Computed values

amorphous InGaZnO4 cooled from the melt at 270 K/ps, Ga atom (bonded to 4 O; 3.24 Å from the defect) at interstitial H (charge -1; as a hydroxyl; nearest metals In at 2.7 Å, In at 2.8 Å, Ga at 3.2 Å, In at 3.5 Å and Zn at 3.5 Å) by LAK on r2SCAN geometries (remark: such values missed their lab check; a learned potential made the glass; it may ionize in a larger cell; metals trap two of the electrons, and in HSE06 such forms are almost never as stable as charge +1) -> ⁷¹Ga NMR quadrupolar coupling parameter C_Q 7.9 MHz